## RaTiO3 in #221
r²SCAN results
frequency of the lowest Γ-point optical mode (negative values denote imaginary frequencies): -302.5 cm^-1
average ε_∞: 6.224
static refractive index n(0) averaged over directions: 2.495
linear birefringence (e-ray index minus o-ray index): 0.000

## Al4Ga2Sb5As in #146
GGA-PBEsol results
K_0: 56 GPa

## half-Heusler TaFeSb, +0.8% biaxial strain in the (111) plane
HSE results
calculated smallest valence-to-conduction band gap at the same k-point: 2.406 eV

## Na2BaSnBr6 in #146
GGA-PBEsol results
calculated E_g: 3.38 eV